metathesis reaction VOCl3 + Zn(C2H5)2 → VO(C2H5)Cl2 + Zn(C2H5)Cl in the gas phase; ωB97X-D3(BJ); length of the new vanadium–carbon bond in the first reaction product 1.98 angstrom; Mayer bond order of the new V-C bond in the first product 1.10; V Hirshfeld charge (first product) 0.46 e; distance between the newly bonded Zn and Cl atoms in the second product 2.11 angstrom; MBO of the newly formed Zn–Cl bond in product 2 1.02; charge on the zinc centre in the second product by Hirshfeld partitioning 0.50 e